Calculated properties

* CdI2-type zirconium diselenide: a photodiode's simulation (drift-diffusion, with HSE06's gap and AMSET on r²SCAN's bands) (remark: for evenly absorbed light, since the calculation absorbs none) photodiode f_3dB 1.68 GHz, saturation current density J_sat 858.5 A/cm²
* LiCu4FeO8 (space group F-43m): r²SCAN+U calculated minimum direct band gap 1.23 eV
* BaMnBiF (space group P4/nmm): HSE06 with independent particles, at long wavelengths long-wavelength birefringence in the independent-particle approximation with HSE06 bands 0.221, long-wavelength refractive index (HSE06-IPA) 2.77
* Bi2MgTe4 (space group R-3m), temperature: 900, bands: hse06, doping: 20: Boltzmann transport in two models of scattering (r²SCAN's bands fitted to HSE06's, with spin-orbit coupling) two-signed thermoelectric power at T = 900 K 0.0 μV K⁻¹
* Co3Pd4 (space group C2/m): r²SCAN, with independent particles optical constant k of the film at 365 nm 3.05, film refractive index at 365 nm 1.73
* CaLaN4 (space group I41/amd): r2SCAN (remark: the magnetic order is undecided) largest site-resolved magnetic moment 0.11 μ_B, saturation magnetic polarisation J_s 0.00 T, abs((N_↑ − N_↓)/(N_↑ + N_↓)) at E_F 0.00 %, energy by which FM order is favored over the best competing order -3 meV per magnetic atom
* BaZrTe3 (space group Pnma): HSE06 magnetic moment per atom 0.00 μB per atom
* Cu4O(PO4)2 (space group Pnma): r²SCAN+U D_calc 4.48 g/cm^3, formation energy with respect to competing phases 3 meV per atom
* Sc3Al (space group P63/mmc): r2SCAN photon-energy span of the hyperbolic band 0.00 eV, chroma C* 8, CIE L* 77, CIELAB red–green component 3, CIE 1976 colour parameter b* 7, smallest principal plasma frequency ħω_p 2.71 eV
* Mg2Hg2TeSe3 (space group C2), gap: HSE06, wavelength: 1064, thickness: 500: r²SCAN with independent particles and HSE06's gap, at 1064 nm index of refraction at λ = 1064 nm (if hν is below the direct bandgap) 2.661, optical birefringence at λ = 1064 nm (provided ħω is below the direct bandgap) 0.011
* Ta2SnC (space group P63/mmc): r2SCAN G 85 GPa, Young's modulus E 222 GPa
* Fe2As (diiron arsenide) (space group P4/nmm): r2SCAN E_form -0.03 eV per atom